Calculated properties

With WC, we obtain for In4LaSr2Ba (I4/mmm, No. 139) an average DOS within approximately ±0.4 eV of the Fermi level of 0.657 states/eV per atom.

With HSE06, we obtain for gallium-site zinc (Zn_Ga) in Bi4GaIn3 (P-43m, No. 215) (site fraction 1/4) an average DOS within approximately ±0.4 eV of the Fermi level of 0.371 states/eV per atom.

Calculations on Ag substituting for As in Cu3AsS4 (P-43m) (1 in 4) with r2SCAN yield an average DOS within approximately ±0.4 eV of the Fermi level of 0.528 states/eV per atom.

Calculations on CuAg7 (P4/mmm, No. 123) with PBEsol yield an average DOS within approximately ±0.4 eV of the Fermi level of 0.278 states/eV per atom.

With PBEsol+U, we obtain for CrIrSc2O8 (Cmmm, No. 65) an average DOS within approximately ±0.4 eV of the Fermi level of 0.472 states/eV per atom, a spin polarisation near the Fermi level of 17.88 % and a maximum local spin moment of 2.066 μ_B.

With AM05, we obtain for Fe2P-type Pt2Ge an average DOS within approximately ±0.4 eV of the Fermi level of 0.248 states/eV per atom.

Calculations on antimony-site beryllium (Be_Sb) (site 1 of 3) in delta-Sb2Te (site fraction 1/24) with r2SCAN-L yield an average DOS within approximately ±0.4 eV of the Fermi level of 0.165 states/eV per atom.

With PBEsol, we obtain for Zr3Sc6S2O (C2/m, No. 12) an average DOS within approximately ±0.4 eV of the Fermi level of 0.988 states/eV per atom, a maximum phonon frequency at Γ (simulation cell) of 430.5 cm⁻¹ and an excess enthalpy over a mechanical mixture of Cmmm Sc2ZrO and Cmmm Sc2ZrS of 25.33 meV/atom.

Calculations on NbTaHf2O8 (Cmm2, No. 35) with HSE06 yield an average DOS within approximately ±0.4 eV of the Fermi level of 0.419 states/eV per atom.

With HSE06, we obtain for a neutral Bi-on-Pd antisite (site 5 of 5) in Pd14AuBi (P4/mmm) (32-atom cell) an average DOS within approximately ±0.4 eV of the Fermi level of 0.764 states/eV per atom.

With optB86b-vdW, we obtain for Zn3YMg3 (P63/m, No. 176) an average DOS within approximately ±0.4 eV of the Fermi level of 0.421 states/eV per atom.

Calculations on francium-site cesium (Cs_Fr) in CoFr2F6 (Fm-3m, No. 225) (x_Cs = 12.5%) with PBEsol yield an average DOS within approximately ±0.4 eV of the Fermi level of 0.483 states/eV per atom, a spin polarisation near the Fermi level of -91.05 %, a total spin magnetic moment of the cell of 4 μ_B and a maximum local spin moment of 0.770 μ_B.

With r2SCAN-L, we obtain for Zr2O (P-3m1) an average DOS within approximately ±0.4 eV of the Fermi level of 0.351 states/eV per atom.

With optB88-vdW, we obtain for Co substituting for Ni (site 1 of 2) in BaNi4O8 (R-3m) (25% Co) an average DOS within approximately ±0.4 eV of the Fermi level of 0.587 states/eV per atom, a spin polarisation near the Fermi level of 35.03 %, a total spin magnetic moment of the cell of 0.959 μ_B and a maximum local spin moment of 0.238 μ_B.

Calculations on CuRh2 (P-3m1, No. 164) with HSE06 yield an average DOS within approximately ±0.4 eV of the Fermi level of 0.775 states/eV per atom.

Calculations on NiV8 (I4/mmm, No. 139) with r2SCAN-L yield an average DOS within approximately ±0.4 eV of the Fermi level of 1.212 states/eV per atom.

Calculations on Rh3La2Ge (P63/mmc, No. 194) with HSE06 yield an average DOS within approximately ±0.4 eV of the Fermi level of 0.535 states/eV per atom.

With MS-B86bl, we obtain for neutral scandium on the zirconium site (Sc_Zr) (next to 5 Mg, 1 Sc and 6 Zr) in Zr2ScMg3 (C2/m, No. 12) (36-atom supercell) an average DOS within approximately ±0.4 eV of the Fermi level of 0.909 states/eV per atom.

Calculations on cobalt-site aluminum (Al_Co) (6-fold site) in Co7Ti4Ge6 (Im-3m, No. 229) (site fraction 1/14) with optB88-vdW yield an average DOS within approximately ±0.4 eV of the Fermi level of 0.862 states/eV per atom.

Calculations on titanium-site bismuth (Bi_Ti) (site 2 of 2) in SnTi2TaSe8 (P3m1, No. 156) (x_Bi = 25%) with r2SCAN+D3(BJ) yield an average DOS within approximately ±0.4 eV of the Fermi level of 0.356 states/eV per atom.

With r2SCAN, we obtain for HfUCsTe5 (Pmma, No. 51) an average DOS within approximately ±0.4 eV of the Fermi level of 0.495 states/eV per atom, a spin polarisation near the Fermi level of 51.87 % and a maximum local spin moment of 2.293 μ_B.

Calculations on aluminum-site indium (In_Al) (13-fold site) in Al16Pt7Ti6 (Fm-3m, No. 225) (site fraction 1/16) with PBEsol yield an average DOS within approximately ±0.4 eV of the Fermi level of 0.348 states/eV per atom.

Calculations on WCs2OBr2Cl3 (Fmm2, No. 42) with LDA (remark: doubtful: the average over energy may be far from the value at the Fermi level itself, and can even change the other way) yield an average DOS within approximately ±0.4 eV of the Fermi level of 0.283 states/eV per atom.

With r2SCAN+D3(BJ)+SOC, we obtain for a neutral indium vacancy (V_In) in InZn2La2 (P4/mbm, No. 127) (30-atom supercell) an average DOS within approximately ±0.4 eV of the Fermi level of 0.774 states/eV per atom.

Calculations on a neutral Y-on-Ag antisite in YAgAl (P-6m2) (36-atom cell) with HSE06 yield an average DOS within approximately ±0.4 eV of the Fermi level of 0.456 states/eV per atom.

With HSE06, we obtain for Sn substituting for Sb in Sr4SbTe3 (Pm-3m) (1 in 4) an average DOS within approximately ±0.4 eV of the Fermi level of 0.411 states/eV per atom.

Calculations on Al substituting for Fe in L12 FePd3 (Pm-3m) (1 in 8) with PBEsol yield an average DOS within approximately ±0.4 eV of the Fermi level of 0.956 states/eV per atom, a spin polarisation near the Fermi level of -40.64 %, a total spin magnetic moment of the cell of 30 μ_B and a maximum local spin moment of 3.318 μ_B.

Calculations on a neutral Zr vacancy (8-fold site) in Zr5In3 (P63/mcm) (32-atom cell) with r2SCAN yield an average DOS within approximately ±0.4 eV of the Fermi level of 1.004 states/eV per atom.

With HSE06, we obtain for arsenic-site lead (Pb_As) in SnCu5As (P4/mmm, No. 123) (site fraction 1/4) (remark: doubtful) an average DOS within approximately ±0.4 eV of the Fermi level of 0.237 states/eV per atom.

Calculations on neutral cobalt on the palladium site (Co_Pd) in Ni6PdCo2 (C2/m, No. 12) (36-atom supercell) with r2SCAN yield an average DOS within approximately ±0.4 eV of the Fermi level of 1.013 states/eV per atom, a spin polarisation near the Fermi level of -72.24 %, a total spin magnetic moment of the cell of 35.76 μ_B and a maximum local spin moment of 2.045 μ_B.

Calculations on Cr substituting for Mn in theta-MnN (I4/mmm) (1 in 16) with HISS yield an average DOS within approximately ±0.4 eV of the Fermi level of 0.161 states/eV per atom, a spin polarisation near the Fermi level of 18.32 %, a total spin magnetic moment of the cell of 0.639 μ_B and a maximum local spin moment of 3.774 μ_B.

With MS0, we obtain for Cr substituting for Co in C15 TiCo2 (Fd-3m) (6.25% Cr) an average DOS within approximately ±0.4 eV of the Fermi level of 1.213 states/eV per atom.